formula & symmetry & system & method & remark & atomic spin population (Voronoi partitioning) [electrons] \\
\hline
diamond cubic Si & Fd-3m & In on Si's site next to interstitial C, charge 0, spin 1/2, about Cs symmetry, nucleus: Si with 1 C at 1.80 Å, 3 Si at 2.33 to 2.48 Å and 1 In at 3.02 Å, 1.8 Å from the atom with the most spin & PBEsol on HSE06 geometries & sensitive to the k-mesh & 0.007 \\